## Ba3La2Sb4 (space group I4/mmm)
r2SCAN results
density: 4.89 g/cm^3
energy above the convex hull of competing phases: 303 meV atom⁻¹
cohesive energy per atom: 3.81 eV/atom
N(E_F): 0.52 per eV per atom

## IrZn2Sb (space group R-3m, no. 166)
r2SCAN+rVV10 results
density: 10.13 g/cm^3
energy above the convex hull of competing phases: 184 meV atom⁻¹
cohesive energy per atom: 3.57 eV/atom
N(E_F): 0.22 per eV per atom

## W3SiN6 (space group P-3m1, no. 164)
r2SCAN results
density: 10.92 g/cm^3
energy above the convex hull of competing phases: 165 meV atom⁻¹
cohesive energy per atom: 6.30 eV/atom
N(E_F): 0.14 per eV per atom

## Zn3WO5 (space group Pmc2_1, no. 26)
r2SCAN results
density: 7.60 g/cm^3
energy above the convex hull of competing phases: 49 meV atom⁻¹
cohesive energy per atom: 4.71 eV/atom
N(E_F): 0.06 per eV per atom